First-principles data

GGA-PBE gives rhombohedral Mn2STe [R3m] (under +2.25% shear between [0001] and [11-20]) a magnetic moment per atom of 2.4 Bohr magnetons per atom.